Calculations on cubic Nb$_{3}$Zn (space group Pm-3n, no. 223) with r²SCAN yield a DOS near E$_{F}$ (about ±0.4 eV) of 1.192 states/eV per atom. With r²SCAN, we obtain for the neutral point defect $\mathrm{Vac_{Pt}}$ in trigonal Pt$_{2}$PdF$_{9}$ (space group P321, no. 150) (36-atom host supercell, chemical potentials taken from the elemental phases) (remark: doubtful: a missing or small moment may come from starting with too little spin, or none) a defect formation enthalpy ΔH$_{f}$ of 1.47 eV. With GGA-PBEsol, we obtain for HfZr7O4 (space group Cm) a polycrystalline longitudinal sound velocity of 6.233 km s⁻¹, a S-wave velocity of the polycrystalline material of 3.606 km s⁻¹ and a Θ$_{D}$ (elastic) of 479.2 K. With DFT-LDA, we obtain for monoclinic CoMnS$_{3}$(010) surface (space group P2$_{1}$/m, no. 11) (6.5 Å thick film) (remark: doubtful) a work function φ of 5.32 eV. Calculations on monoclinic Fe$_{2}$Pd$_{8}$Sb (space group C2/m, no. 12) with r²SCAN yield a DOS near E$_{F}$ (about ±0.4 eV) of 0.567 states/eV per atom, a near-E$_{F}$ spin polarization of -43.40 % and a maximum spin magnetic moment on a single atom of 3.533 μB. Calculations on monoclinic ZrScIr$_{3}$In$_{2}$ (space group Pm, no. 6) with HSE yield a DOS near E$_{F}$ (about ±0.4 eV) of 0.492 states/eV per atom. With GGA-PBEsol, we obtain for the point defect $\mathrm{La_{Ti}}$ in B2 TiRu (space group Pm-3m, no. 221) (substitution level 1/16) a substitution energy E$_{sub}$ of 3.54 eV. Calculations on a neutral B vacancy in Ba2SrB2O6 (space group C2/m) (33-atom cell) with GGA-PBEsol yield a calculated largest energy gap near the Fermi level of 2.192 eV and a calculated electronic gap between occupied and empty levels of 0.692 eV.